Calculated properties

Formula	Symmetry	System	lab value	Theory	Remark	Result
ordered Cd$_{0.75}$Zn$_{0.25}$S	P$\bar{4}$2m, no. 111	point defect V$_{S}$[0], biaxially strained by -0.5% in the (001) plane, supercell of 32 atoms, pure-element chemical potentials	-	PET-OMat-S (machine-learned potential)	-	defect formation enthalpy ΔH$_f$ 2.31 eV
(11$\bar{2}$0) TiSiC$_2$ surface	P6$_3$mc, no. 186	film thickness 7.9 Å	-	GGA-PBE	-	electron affinity 3.24 eV
beta-Si3N4	P63/m	(0001) surface, 5.8 Å film	Si3N4 (phase not stated): mean surface energy 1.8 J/m² (clean powder)	MACE-MPA-0 (machine-learned potential)	-	surface energy σ 2.60 J m-2
rock-salt ZrN	Fm-3m	neutral Zr vacancy, 32-atom cell, Zr-rich	-	GGA-PBEsol	-	defect formation enthalpy ΔH$_f$ 3.63 eV
CsCl-type MgSc	-	point defect Cu$_{Mg}$, 1 out of 16	-	r²SCAN	-	electronic density of states near the Fermi level (within about 0.4 eV) 0.978 states/eV per atom
(010) ordered Hf$_{0.5}$Ti$_{0.5}$Se$_2$ surface	Pc, no. 7	film thickness 19.4 Å	-	WC	-	electron affinity 5.44 eV
wurtzite HgS	P63mc	(11-20) surface, 6.2 Å film	bulk HgS (P3121): band gap 2.0 eV (red form)	GGA-PBE	doubtful: the cells may differ in a second way, such as a distortion that only some of them made, so their differences needn't come from the stated change	theoretical smallest direct gap 2.267 eV
zirconium germanate (ZrGeO$_4$)	I$\bar{4}$m2, no. 119	(100) surface, film thickness 5.8 Å	-	GGA-PBE	-	electron affinity 3.88 eV